Computed values

Ti3Ir2In3 (P-62m)
functional: r2SCAN+SOC
remark: doubtful: it includes the strain energy of another functional's geometry
heat of formation: -0.62 eV atom⁻¹

Ba2Au2SnAs (P-6m2)
functional: HSE06 hybrid DFT
remark: doubtful: it includes the strain energy of another functional's geometry
heat of formation: -0.86 eV atom⁻¹

FePd4 (I4/m)
functional: HSE06 hybrid DFT
heat of formation: -0.30 eV atom⁻¹

TiIrO4 (I41md)
functional: MACE-MPA-0 (machine-learned potential)
heat of formation: -1.99 eV atom⁻¹

cesium phosphide (Cs2P3) (Fmmm)
functional: HSE06 hybrid DFT
heat of formation: -0.51 eV atom⁻¹

LiSrHTa2O7 (Ama2)
functional: SevenNet-l3i5 (machine-learned potential)
heat of formation: -2.65 eV atom⁻¹

SnSiGe4C2 (Pm)
functional: r2SCAN meta-GGA
heat of formation: 0.57 eV atom⁻¹

orthorhombic palladium disulfide
functional: rev-vdW-DF2
heat of formation: -0.39 eV atom⁻¹
expt.: formation enthalpy = -81.2 kJ/mol (298 K)

Si7C5Ge2 (I-4m2)
functional: r2SCAN meta-GGA
heat of formation: 0.08 eV atom⁻¹

Ca2GeS4 (Fddd)
functional: r2SCAN+rVV10+SOC
remark: doubtful: it includes the strain energy of another functional's geometry
heat of formation: -1.62 eV atom⁻¹

PtSn2 intermetallic (P21/c)
functional: r2SCAN+SOC
remark: doubtful: it includes the strain energy of another functional's geometry
heat of formation: -0.40 eV atom⁻¹

Cs3RbLi4Si2O8 (P1)
functional: DFT (PBEsol)
heat of formation: -2.27 eV atom⁻¹